Relaxed structures from a DFT study of Cl on C's site next to vanadium (V, which isn't a vacancy) on Si's site in SiC (P63mc); 4H polytype, on the quasi-cubic site of C and the quasi-cubic site of Si

They can include metastable forms, forms that only their symmetry keeps from distorting, and reference structures, such as a clean host or a free molecule. Many lattices were held, and may come from another functional. Learned potentials proposed many of the starting structures, and made any amorphous part.

A supercell with the defect (79 C, 1 Cl, 79 Si and 1 V atoms, charge +2, net moment 2 μB), relaxed in HSE06:
160
Lattice="-6.1558 10.6622 0 7.6948 -2.6655 -10.0772 -12.3116 -5.3311 0" pbc="T T T"
Cl -3.079 5.33 -8.346
C -6.148 -5.312 -8.187
C -3.096 -5.324 -8.187
C -7.69 -2.669 -8.184
C -4.613 -2.66 -8.186
C -1.54 -2.668 -8.184
C 1.522 -2.644 -8.195
C 4.639 -2.639 -8.195
C -9.215 0.002 -8.192
C -6.154 -0.019 -8.188
C -3.079 0.003 -8.184
C -0.005 -0.003 -8.194
C 3.077 0.003 -8.193
C -4.63 2.636 -8.198
C -1.527 2.642 -8.194
C -10.775 2.666 -8.189
C -7.7 2.663 -8.193
C 1.544 2.666 -8.191
C -6.189 5.335 -8.198
C 0.035 5.338 -8.193
Si -4.625 -6.218 -7.556
Si -7.691 -0.899 -7.554
Si -1.543 -0.891 -7.556
Si 1.524 -0.85 -7.554
Si 4.634 -0.84 -7.557
Si -6.188 1.735 -7.559
Si 0.027 1.746 -7.554
Si -9.237 1.775 -7.557
Si 3.083 1.778 -7.56
Si -7.748 4.435 -7.559
Si 1.592 4.437 -7.554
Si -6.146 -3.54 -7.545
Si -3.088 -3.548 -7.548
Si -0.014 -3.548 -7.544
Si -4.614 -0.897 -7.547
Si -3.079 1.763 -7.544
Si -4.913 4.272 -7.462
Si -1.246 4.279 -7.46
Si 0.016 7.118 -7.54
Si -3.075 7.444 -7.46
C -7.7 -6.217 -5.668
C -9.24 -3.557 -5.67
C -10.768 -0.889 -5.662
C -7.697 -0.89 -5.663
C -1.538 -0.887 -5.664
C 1.535 -0.886 -5.662
C -12.311 1.778 -5.655
C -9.235 1.776 -5.663
C -6.16 1.777 -5.671
C -3.079 1.783 -5.662
C 0 1.775 -5.662
C -10.777 4.441 -5.664
C -7.697 4.44 -5.671
C -4.631 4.435 -5.662
C -1.525 4.438 -5.659
C -6.153 7.105 -5.662
C -3.077 7.123 -5.66
C -6.151 -3.548 -5.641
C -3.086 -3.55 -5.642
C -4.617 -0.895 -5.642
Si -3.078 5.332 -5.053
Si -9.236 -5.326 -5.035
Si -6.159 -5.331 -5.044
Si -10.769 -2.667 -5.034
Si -7.705 -2.667 -5.046
Si -4.617 -2.664 -4.989
Si -1.538 -2.663 -5.045
Si -12.284 0.014 -5.016
Si -9.227 0.002 -5.033
Si -6.161 0.002 -5.045
Si -3.075 0.002 -5.044
Si -0.003 0 -5.031
Si -4.621 2.64 -5.021
Si -1.537 2.643 -5.018
Si -13.828 2.682 -5.019
Si -10.764 2.671 -5.032
Si -7.699 2.664 -5.038
Si -9.235 5.328 -5.046
Si -6.18 5.342 -5.021
Si -4.637 8.011 -5.018
C -10.781 -2.667 -3.15
C -7.721 -2.673 -3.17
C -6.161 0.021 -3.17
C -3.07 0.025 -3.169
C -7.693 2.666 -3.154
C -12.33 5.312 -3.169
C -9.217 5.315 -3.171
C -3.078 5.329 -3.175
C -7.669 7.99 -3.169
C -9.237 -5.333 -3.15
C -12.309 0.001 -3.144
C -9.235 0 -3.145
C 0 0 -3.145
C -13.853 2.659 -3.147
C -10.771 2.665 -3.146
C -4.619 2.666 -3.148
C -1.537 2.673 -3.147
C -6.154 5.329 -3.148
C -4.609 7.995 -3.146
C -4.617 -2.665 -3.026
Si -10.773 -4.441 -2.517
Si -7.699 -4.444 -2.529
Si -12.31 -1.774 -2.515
Si -9.249 -1.778 -2.519
Si -6.238 -1.732 -2.541
Si -2.994 -1.729 -2.537
Si -13.85 0.885 -2.52
Si -10.768 0.891 -2.512
Si -7.699 0.896 -2.521
Si -4.617 0.887 -2.526
Si -1.531 0.9 -2.515
Si -12.313 3.543 -2.516
Si -9.227 3.546 -2.52
Si -15.384 3.556 -2.516
Si -6.159 3.552 -2.519
Si -3.078 3.554 -2.522
Si -10.773 6.126 -2.54
Si -7.694 6.22 -2.527
Si -4.614 6.219 -2.522
Si -6.142 8.887 -2.516
C -6.329 -1.68 -0.688
C -10.774 6.02 -0.688
C -9.053 8.988 -0.685
C -10.772 -4.44 -0.621
C -12.316 -1.765 -0.624
C -9.27 -1.779 -0.622
C -13.856 0.876 -0.627
C -10.774 0.89 -0.618
C -7.708 0.909 -0.623
C -4.615 0.889 -0.628
C -1.52 0.925 -0.62
C -12.327 3.522 -0.622
C -9.221 3.533 -0.623
C -15.376 3.551 -0.623
C -6.154 3.555 -0.625
C -3.08 3.557 -0.628
C -13.851 6.218 -0.629
C -7.691 6.221 -0.628
C -4.609 6.218 -0.627
V -10.772 7.996 -0.618
C -6.115 8.885 -0.622
Si -12.307 -5.329 -0.006
Si -10.794 -2.664 -0.005
Si -7.736 -2.662 -0.028
Si -13.846 -2.644 -0.005
Si -12.312 0.003 -0.002
Si -9.24 -0.001 -0.004
Si -6.175 0.025 -0.025
Si -3.051 0.031 -0.026
Si -13.855 2.644 -0.005
Si -16.906 2.663 -0.008
Si -10.773 2.661 -0.004
Si -7.693 2.666 -0.01
Si -4.617 2.669 -0.012
Si -15.394 5.327 -0.011
Si -12.329 5.293 -0.027
Si -9.22 5.302 -0.025
Si -6.149 5.33 -0.011
Si -3.078 5.325 -0.001
Si -7.653 8.004 -0.025
